DFT results

Task: estimate the r2SCAN+rVV10 result for Pb₂Mn₂S₃Te (Pm) (remark: not the ground state; doubtful).
Answer: hole effective mass (harmonic mean over directions) 0.389 m0

Task: estimate the SG4 result for Sr₄SnGeO₈ (C2/m) (remark: doubtful).
Answer: hole effective mass (harmonic mean over directions) 1.401 m0

Task: estimate the rev-vdW-DF2 result for Lu₂InBiO₆ (R3).
Answer: hole effective mass (harmonic mean over directions) 2.820 m0

Task: estimate the GGA-PBEsol result for K₃NaTe₄O₁₀ (Pm) (remark: doubtful).
Answer: hole effective mass (harmonic mean over directions) 2.620 m0